Simulation summary

1. reaction Ru(dmbd)(CO)3* → Ru(dmbd)(CO)2* + CO* on Ru(0001) precovered with 7.5 H per nm², 1.59 nm² cell, dmbd: 2,3-dimethylbutadiene: rev-vdW-DF2 Ru–O distance in the transition state, breaking bond 3.14 angstrom, modulus of the imaginary harmonic frequency of the transition structure on a rigid slab 63 cm⁻¹, net Bader charge of the adsorbate at the transition state -0.87 e, change in forward activation energy on including zero-point energy -0.04 eV